Calculated properties

compound, space group, case, method, result
Na2PbHg3Cl12, P2/m, -, HSE06+D3, calculated least direct gap 2.64 eV; density 4.38 g/cm³; energy above competing phases 55 meV/atom
SiTe6Zn4, C222, H_i, "r2SCAN+rVV10, against HSE06's band edges", "defect's deepest level, from the nearer band edge 0.92 eV; defect's donor level, below the conduction-band bottom 1.06 eV; defect's acceptor level, above the valence-band top 0.92 eV"
"Si: silicon with 1 C and 2 In added, and 2 Si removed, structure c57043", -, -, PBEsol, energy from the start -1.80 eV
beta-Li3N, P63/mmc, -, an optimally tuned hybrid (PBE-based), "calculated excess of the least direct gap over the band gap, by the optimally tuned hybrid 1.05 eV; tuned share of exact exchange at short range 22.7 %; spread of the Wannier function that it's tuned on 1.62 Å²"